Calculated properties

harmonic transition-state theory on optB88-vdW//rev-vdW-DF2 predicts that the reaction Ru(C6H6)(tmm)* → Ru(CH2C(CH)CH2)(C6H6)* + H* on Ru(0001) precovered with 12.6 O per nm² (1.59 nm² cell, tmm: trimethylenemethane) (remark: the same calculation in rev-vdW-DF2 missed its lab check on clean surfaces' barriers; the barrier may be too low, as DFT didn't follow the whole path) has a log10 of the reverse reaction rate per site in s⁻¹ at unit coverages and 300 °C of 7.3.
harmonic transition-state theory on RPBE//rev-vdW-DF2 gives BH3* + F* → BH2* + HF* on Mo(110) predosed to 10.7 F per nm² (supercell area of 1.12 nm²) (remark: the layer rearranges into a higher form than its reference, and a lower one may exist; an adsorbed state may be short-lived; the layer has a lower arrangement that the search missed) a log10 of the reverse reaction rate per site in s⁻¹ at unit coverages and 300 °C of 4.9.